* As3 Ca3 In1 [#62]: r2SCAN+rVV10 shifted to the HSE06 gap theoretical absorption threshold measured from the band-gap energy 0.16 eV, photon energy at which the direct absorption coefficient reaches 10 μm⁻¹ 2.36 eV, direct absorption coefficient at 589 nm 4.2 per μm, ideal solar cell efficiency for a 0.5 μm thick absorber with direct absorption only 27.2 %
* Li2 Pb1 Pu1 Se4 [#10]: r2SCAN shifted to the HSE06 gap theoretical absorption threshold measured from the band-gap energy 0.18 eV, photon energy at which the direct absorption coefficient reaches 10 μm⁻¹ 1.56 eV, direct absorption coefficient at 589 nm 11 per μm, ideal solar cell efficiency for a 0.5 μm thick absorber with direct absorption only 6.4 %
* Ca3 P1 Sb1 [#59]: r2SCAN+rVV10 shifted to the HSE06 gap theoretical absorption threshold measured from the band-gap energy 0.35 eV, photon energy at which the direct absorption coefficient reaches 10 μm⁻¹ 2.17 eV, direct absorption coefficient at 589 nm 5.3 per μm, ideal solar cell efficiency for a 0.5 μm thick absorber with direct absorption only 21.4 %
* Ba3 Br2 Si1 [#12]: r2SCAN+rVV10 shifted to the HSE06 gap theoretical absorption threshold measured from the band-gap energy 0.15 eV, photon energy at which the direct absorption coefficient reaches 10 μm⁻¹ 1.18 eV, direct absorption coefficient at 589 nm 22 per μm, ideal solar cell efficiency for a 0.5 μm thick absorber with direct absorption only 13.8 %
* Tl5InO4 [C2/m]: r2SCAN+rVV10 shifted to the HSE06 gap theoretical absorption threshold measured from the band-gap energy 0.61 eV, photon energy at which the direct absorption coefficient reaches 10 μm⁻¹ 1.64 eV, direct absorption coefficient at 589 nm 15 per μm, ideal solar cell efficiency for a 0.5 μm thick absorber with direct absorption only 12.8 %
* niobium oxynitride [#11]: r2SCAN shifted to the HSE06 gap theoretical absorption threshold measured from the band-gap energy 0.25 eV, photon energy at which the direct absorption coefficient reaches 10 μm⁻¹ 3.24 eV, direct absorption coefficient at 589 nm 0.00 per μm, ideal solar cell efficiency for a 0.5 μm thick absorber with direct absorption only 7.7 %
* As4 Ba1 Ca5 [#12]: r2SCAN+rVV10 shifted to the HSE06 gap theoretical absorption threshold measured from the band-gap energy 0.39 eV, photon energy at which the direct absorption coefficient reaches 10 μm⁻¹ 2.21 eV, direct absorption coefficient at 589 nm 8.4 per μm, ideal solar cell efficiency for a 0.5 μm thick absorber with direct absorption only 25.0 %
* Fe3Ga2Si3 [P-1]: r2SCAN shifted to the HSE06 gap theoretical absorption threshold measured from the band-gap energy 0.37 eV, photon energy at which the direct absorption coefficient reaches 10 μm⁻¹ 0.90 eV, direct absorption coefficient at 589 nm 46 per μm, ideal solar cell efficiency for a 0.5 μm thick absorber with direct absorption only 5.5 %
* Lu1 N2 Nb1 [#194]: r2SCAN shifted to the HSE06 gap theoretical absorption threshold measured from the band-gap energy 0.07 eV, photon energy at which the direct absorption coefficient reaches 10 μm⁻¹ 1.97 eV, direct absorption coefficient at 589 nm 24 per μm, ideal solar cell efficiency for a 0.5 μm thick absorber with direct absorption only 21.2 %
* Cs2SrMgAs2 [P-4m2]: r2SCAN+rVV10 shifted to the HSE06 gap theoretical absorption threshold measured from the band-gap energy 0.45 eV, photon energy at which the direct absorption coefficient reaches 10 μm⁻¹ 2.68 eV, direct absorption coefficient at 589 nm 0.78 per μm, ideal solar cell efficiency for a 0.5 μm thick absorber with direct absorption only 16.8 %
* Co1 Cr1 S3 [#11]: r2SCAN shifted to the HSE06 gap theoretical absorption threshold measured from the band-gap energy 0.58 eV, photon energy at which the direct absorption coefficient reaches 10 μm⁻¹ 1.67 eV, direct absorption coefficient at 589 nm 30 per μm, ideal solar cell efficiency for a 0.5 μm thick absorber with direct absorption only 15.2 %
* Na2LaBiTe4 [P2/m]: r2SCAN shifted to the HSE06 gap with spin–orbit coupling theoretical absorption threshold measured from the band-gap energy 0.24 eV, photon energy at which the direct absorption coefficient reaches 10 μm⁻¹ 1.90 eV, direct absorption coefficient at 589 nm 27 per μm, ideal solar cell efficiency for a 0.5 μm thick absorber with direct absorption only 25.6 %
* Rb2 S1 Se1 Zn1 [#11]: r2SCAN+rVV10 shifted to the HSE06 gap theoretical absorption threshold measured from the band-gap energy 0.07 eV, photon energy at which the direct absorption coefficient reaches 10 μm⁻¹ 4.10 eV, direct absorption coefficient at 589 nm 0.00 per μm, ideal solar cell efficiency for a 0.5 μm thick absorber with direct absorption only 14.2 %
* Au1 F6 O2 [#2]: r2SCAN+rVV10 shifted to the HSE06 gap theoretical absorption threshold measured from the band-gap energy 0.06 eV, photon energy at which the direct absorption coefficient reaches 10 μm⁻¹ 2.06 eV, direct absorption coefficient at 589 nm 13 per μm, ideal solar cell efficiency for a 0.5 μm thick absorber with direct absorption only 25.9 %
* Be1 H1 P1 [#12]: r2SCAN+rVV10 shifted to the HSE06 gap theoretical absorption threshold measured from the band-gap energy 0.07 eV, photon energy at which the direct absorption coefficient reaches 10 μm⁻¹ 4.02 eV, direct absorption coefficient at 589 nm 0.00 per μm, ideal solar cell efficiency for a 0.5 μm thick absorber with direct absorption only 15.1 %
* Br6 Pa1 Ti1 [#12]: r2SCAN+U+rVV10 shifted to the HSE06 gap theoretical absorption threshold measured from the band-gap energy 0.57 eV, photon energy at which the direct absorption coefficient reaches 10 μm⁻¹ 3.01 eV, direct absorption coefficient at 589 nm 0.00 per μm, ideal solar cell efficiency for a 0.5 μm thick absorber with direct absorption only 6.0 %
* Mg1 O6 Pt3 [#65]: r2SCAN shifted to the HSE06 gap theoretical absorption threshold measured from the band-gap energy 0.19 eV, photon energy at which the direct absorption coefficient reaches 10 μm⁻¹ 1.74 eV, direct absorption coefficient at 589 nm 8.0 per μm, ideal solar cell efficiency for a 0.5 μm thick absorber with direct absorption only 27.5 %
* Ir1 O4 Rb4 [#12]: r2SCAN shifted to the HSE06 gap theoretical absorption threshold measured from the band-gap energy 0.09 eV, photon energy at which the direct absorption coefficient reaches 10 μm⁻¹ 4.01 eV, direct absorption coefficient at 589 nm 0.00 per μm, ideal solar cell efficiency for a 0.5 μm thick absorber with direct absorption only 5.5 %
* Br2 Hg1 Pb1 [#166]: r2SCAN shifted to the HSE06 gap with spin–orbit coupling theoretical absorption threshold measured from the band-gap energy 0.54 eV, photon energy at which the direct absorption coefficient reaches 10 μm⁻¹ 2.82 eV, direct absorption coefficient at 589 nm 0.00 per μm, ideal solar cell efficiency for a 0.5 μm thick absorber with direct absorption only 12.9 %
* Ba1 Cu2 Se2 [#139]: r2SCAN shifted to the HSE06 gap theoretical absorption threshold measured from the band-gap energy 0.01 eV, photon energy at which the direct absorption coefficient reaches 10 μm⁻¹ 2.30 eV, direct absorption coefficient at 589 nm 5.1 per μm, ideal solar cell efficiency for a 0.5 μm thick absorber with direct absorption only 32.4 %
* Sn1 Sr4 Te5 [#139]: r2SCAN+rVV10 shifted to the HSE06 gap theoretical absorption threshold measured from the band-gap energy 0.00 eV, photon energy at which the direct absorption coefficient reaches 10 μm⁻¹ 1.55 eV, direct absorption coefficient at 589 nm 34 per μm, ideal solar cell efficiency for a 0.5 μm thick absorber with direct absorption only 32.6 %
* Br1 Hg2 Sb3 [#15]: r2SCAN+rVV10 shifted to the HSE06 gap theoretical absorption threshold measured from the band-gap energy 0.30 eV, photon energy at which the direct absorption coefficient reaches 10 μm⁻¹ 1.77 eV, direct absorption coefficient at 589 nm 22 per μm, ideal solar cell efficiency for a 0.5 μm thick absorber with direct absorption only 24.3 %
* Bi4 S9 Y2 [#165]: r2SCAN shifted to the HSE06 gap with spin–orbit coupling theoretical absorption threshold measured from the band-gap energy 0.52 eV, photon energy at which the direct absorption coefficient reaches 10 μm⁻¹ 2.08 eV, direct absorption coefficient at 589 nm 11 per μm, ideal solar cell efficiency for a 0.5 μm thick absorber with direct absorption only 19.8 %
* Cu1 Gd2 K1 Se4 [#63]: r2SCAN+rVV10 shifted to the HSE06 gap theoretical absorption threshold measured from the band-gap energy 0.43 eV, photon energy at which the direct absorption coefficient reaches 10 μm⁻¹ 2.98 eV, direct absorption coefficient at 589 nm 1.1 per μm, ideal solar cell efficiency for a 0.5 μm thick absorber with direct absorption only 14.0 %